First-principles data

| Formula | Space group | Theory | Calculated band gap [eV] |
|---|---|---|---|
| Cs2PdH4 | I4/mmm | mBJ | 3.58 |